Simulation summary

Compound & Space group & System & Theory & Result \\
\hline
BaAuIn₃ & I4mm, no. 107 & +2% biaxial strain parallel to (110) & PBEsol & lowest zone-centre optic mode frequency (negative when imaginary) 44.65 cm-1 \\
LaNb₂Ru₃ & P4/mmm, no. 123 & - & LDA & density of states N(E) averaged over approximately E_F ± 0.4 eV 0.700 states/eV per atom \\